First-principles data

We ran rev-vdW-DF2 on the band of the antisymmetric Si-O stretch of O bonded to two Si (one mode per cell) at the reacting site before the step O-SiMe3* + SiH2Cl2 → O-SiH2Cl* + SiMe3Cl (earlier: SiMe3(NMe2) binds at O-H and loses NMe2 as HNMe2) on α-cristobalite SiO2(101) with 4.9 single silanols per nm² (1.6 nm² cell) (remark: not checked against measurements) and found that its per-cell infrared absorption intensity for light polarized normal to the surface is 300 km/mol.
We ran rev-vdW-DF2 on the band of the Si-N stretch of NH2 bonded to Hf and Si (one mode per cell) at the reacting site after the step N-H* + HfCl4 → N-HfCl3* + HCl on amorphous Si3N4 with 4.3 NH2 and 4.3 NH per nm² (1.2 nm² cell) (remark: not checked against measurements; one small patch, and a learned potential made the glass; the product may have lower forms) and found that its per-cell infrared absorption intensity for light polarized normal to the surface is 5.0 km/mol.
We ran r2SCAN+rVV10 on the band of the rock of SiH2 bonded to Cl and Ge (one mode per cell) at the reacting site after the step SiH2Cl2(g) → SiH2Cl* + Cl* (at the two atoms of one dimer (bare Si and bare Ge)) on otherwise H-covered Si(001)-2×1 (2.4 nm² cell) (remark: not checked against measurements; the product may have lower forms) and found that its per-cell infrared absorption intensity for light polarized normal to the surface is 0.0 km/mol.
We ran r2SCAN+rVV10 on the band of the In-O stretch of OH bonded to Ga and In (mixed with the skeletal bend at OH bonded to Ga and In; skeletal bend at Mo bonded to Cl and four O; one mode per cell) at the reacting site before the step O-H* + O-MoO2Cl* → (O)2MoO2* + HCl (earlier: MoO2Cl2 binds at O-H and loses Cl as HCl) on amorphous InGaZnO4 with a surface OH density of 6.9 nm⁻² (1.2 nm² surface cell) (remark: not checked against measurements; one small patch, and a learned potential made the glass; less sure, as it couples to atoms that were held) and found that its per-cell infrared absorption intensity for light polarized normal to the surface is 2.8 km/mol.
We ran r2SCAN+rVV10 on the band of the C-C stretch of CH bonded to two C and Pt (mixed with the bend of CH bonded to two C and Pt; C-C stretch of CH2 bonded to C and Ru; the 4th highest in wavenumber of 4 such; one mode per cell) at the reacting site after the step Pt(MeCp)Me3 → C9H15Pt* + H* (Pt(MeCp)Me3 dissociates at a C-H bond of the ring's methyl) on Ru(0001) with a (2×2) O adlayer at quarter-monolayer coverage in hcp hollows (1.0 nm² surface cell) (remark: not checked against measurements; the product may have lower forms) and found that its per-cell infrared absorption intensity for light polarized normal to the surface is 0.0 km/mol.